First-principles data

* LaAlTeSe (Pm), under uniaxial strain of -0.75% in the [010] direction: DFT-HSE06 first-shell Se bond distance (max.) 2.585 Å, average transverse strain 0.235 %
* ordered Mg0.5Zn0.5Pb2SnSe2S2 (Pm), P = 8 GPa: DFT-PBEsol first-shell Se bond distance (max.) 2.973 Å, volume change -11.34 %
* BiSb3S2Se2Te2 (Pm), -2.4% uniaxial strain along [100]: HSE06+D3 first-shell Se bond distance (max.) 3.048 Å, average transverse strain 0.753 %
* As4Se2S3 (C2/c), -3.6% uniaxial strain along [100]: r2SCAN+D3(BJ) first-shell Se bond distance (max.) 2.443 Å, average transverse strain 0.465 %